Computed values

O-vacancy defect near the interface of an amorphous SiO2 film on amorphous InGaZnO4, 2.2 Å into the amorphous InGaZnO4 from interface 2 by HSE06 (remark: one site in one model; one charge is only metastable; the glass itself may hold the carrier; includes a wider rearrangement of the stack; an unsure charge correction; a lower structure may be missing; this method missed its lab check) => Fermi level above the amorphous InGaZnO4 VBM at which charge states +2 and +1 have equal formation energy 3.51 eV, Fermi level above the amorphous InGaZnO4 VBM at which charge states +2 and 0 have equal formation energy 2.80 eV
O monovacancy next to 2 Al substituted for 2 Hf near the interface of amorphous InGaZnO4 capped with amorphous HfO2, 0.0 Å into the amorphous HfO2 from interface 1 by TASK (remark: one site in one model; one charge is only metastable; the glass itself may hold the carrier; the defect moves or rebonds away from this site; includes a wider rearrangement of the stack; involves a charge at which the stack's own anions bond to each other; an unsure charge correction; the same calculation in HSE06 missed its lab check) => Fermi level above the amorphous InGaZnO4 VBM at which charge states +2 and 0 have equal formation energy 0.11 eV
C on O's site near the interface of amorphous Al2O3 on amorphous InGaZnO4, 0.1 Å into the amorphous InGaZnO4 from interface 2 by TASK (remark: one site in one model; the glass itself may hold the carrier; includes a wider rearrangement of the stack; an unsure charge correction; its depth differs with its charge; the same calculation in HSE06 missed its lab check) => Fermi level above the amorphous InGaZnO4 VBM at which charge states +6 and +4 have equal formation energy 1.72 eV, Fermi level above the amorphous InGaZnO4 VBM at which charge states +4 and 0 have equal formation energy 1.81 eV